{"compound": "YbRh6As4", "space_group": "P-6m2", "method": "DFT (r2SCAN)", "modulus of elasticity in shear [GPa]": 62.3, "Young's modulus (Y) [GPa]": 169, "Poisson coefficient": 0.35, "D_calc [g/cm³]": 10.6, "K [GPa]": 190, "elastic anisotropy (universal index)": 0.15}
{"compound": "Sr5Zn3", "space_group": "P4/mmm", "method": "DFT (r2SCAN)", "modulus of elasticity in shear [GPa]": 13.7, "Young's modulus (Y) [GPa]": 33.7, "Poisson coefficient": 0.23, "D_calc [g/cm³]": 3.72, "K [GPa]": 20.9, "elastic anisotropy (universal index)": 0.17}